DFT results

| Formula | Space group | System | Method | Remark | Surface energy [J/m²] |
|---|---|---|---|---|---|
| CaY₂Ru(110) surface | P4/mmm | 12.0 Å thick | r2SCAN+rVV10 | - | 1.11 |
| Sr₂ZnO₃(001) surface | C2/c | 17.7 Å thick | PET-OMat-S (machine-learned potential) | - | 0.88 |
| MgNi6Ga8 | R-3 | (10-11) surface, 11.2 Å film | r²SCAN | - | 1.74 |
| AgIn4 | I4/m | (001) surface, 9.8 Å film | r2SCAN+SOC | doubtful: the cells may differ in a second way, such as a distortion that only some of them made, so their differences needn't come from the stated change | 0.26 |
| MgRh₄Se₈(001) surface | F4̄3m | 10.4 Å thick | HSE | doubtful: it includes the strain energy of another functional's geometry | 0.38 |
| Cd₆Se₅Te(101̄0) surface | P31m | 19.6 Å thick | GGA-PBEsol | - | 0.30 |
| TiCoAl(110) surface | Cmcm | 10.9 Å thick | MACE-MPA-0 (machine-learned potential) | - | 2.25 |
| TlAuI₆(100) surface | C2/m | 14.7 Å thick | optB88-vdW | doubtful: it includes the strain energy of another functional's geometry | 0.27 |
| Bi₃Sb₂Te₂(100) surface | C2/m | 7.2 Å thick | PET-MAD-S 1.6 (machine-learned potential) | - | 0.15 |
| Cs₃AuGe₄(100) surface | Pmmn | 10.7 Å thick | r2SCAN+D3(BJ) | doubtful: it includes the strain energy of another functional's geometry | 0.39 |
| La3CoBi | I4/mcm | (100) surface, 14.9 Å film | r²SCAN | - | 0.79 |
| Mg₂HfO₄(100) surface | C2/m | 5.3 Å thick | r2SCAN+rVV10 | doubtful: it includes the strain energy of another functional's geometry | 0.96 |